Formula  Case  Method  Remark  Lower limit of log10 of the uptake rate on Cu(111) over that on SiO2 (150 °C)  Lower limit of log10 of the uptake rate on Cu(111) over that on SiO2 (250 °C)  Upper limit of log10 of the uptake rate on Cu(111) over that on SiO2 (150 °C)  Upper limit of log10 of the uptake rate on Cu(111) over that on SiO2 (250 °C)
pristine Cu(111) compared to a-SiO2 with a surface OH density of 4.1 per nm²  initial uptake of triethylaluminium after the inhibitor (dimethylamino)trimethylsilane (100 Pa; a layer with a one-molecule gap in each cell wherever it stays), precursor pressure at the surface 10 Pa  transition-state theory on rev-vdW-DF2//r2SCAN+rVV10 (no better than guessing on published processes)  this method missed its lab check on sticking probabilities; first steps on ideal surfaces, not a film's selectivity; one patch of a glass that a learned potential made; the limits are for a further step that takes 1 s or no time; the slab has a lower form; this approach missed its lab check on selectivity; uptake on Cu(111) may be too high; uptake on SiO2 may be too high  1.1  1.1  4.0  4.5